| Crystal | Space group | Method | Result | observed |
|---|---|---|---|---|
| rock-salt LiCl | Fm-3m | r²SCAN | density 2.11 g/cm³; energy above competing phases -2017 meV/atom; cohesive energy 3.51 eV/atom | density 2.068 g/cm³ (rock salt, 295 K, X-ray density), cohesive energy 3.65 eV per atom (from formation heats) |
| Zn2SeS | R3m | HSE06 | calculated least direct gap 2.54 eV; calculated band gap with spin-orbit coupling 2.41 eV; density 4.66 g/cm³; energy above competing phases 13 meV/atom | - |